Calculated properties

Calculations on SnPb2CGe2 (I-4m2) (+5.4% shear strain between [001] and [110]) with HSE06 (remark: without LO-TO splitting) yield a maximum zone-center phonon frequency (no LO-TO splitting) of 434 cm^-1.
Calculations on YTiNi4Ga2 (P-6m2) with r²SCAN yield an E_form of -0.5 eV/atom.
With EAM (force field), we obtain for NiAgCu3 (Imm2) (+1.5% biaxial strain in the (001) plane) an average volume per atom of 13 A^3/atom.
With WC, we obtain for Pt2NiIn (P4/mmm) a DOS within ~0.2 eV of E_F of 0.807 states/eV per atom, a Fermi velocity averaged over the Fermi surface of 3.174 10⁵ m/s, a spin polarisation of the electronic states near the Fermi level of -33.55 % and a largest single-site spin moment (m_max) of 0.448 Bohr magnetons.
Calculations on CsLiS (P-6m2) (on the lattice of CsLiSe) with HSE12 yield a calculated electronic band gap of 3.5 eV.
With PBEsol, we obtain for scandium tantalate (C2/c) a softest optical mode frequency at q = 0 (negative if unstable) of 105.2 cm^-1, a Tr(κ_L)/3 at room temperature of 3.753 W/(m K) and an isotropic average of the lattice thermal conductivity tensor at room temperature in the absence of isotopic disorder of 3.754 W/(m K).
With r²SCAN, we obtain for ordered Cs0.5Na0.5MgAs0.75P0.25 (I4mm) an average electron effective mass of 0.19 m_0.
With OFR2, we obtain for Ti3VAl2N2 (P3m1) an average volume per atom of 13 A^3/atom.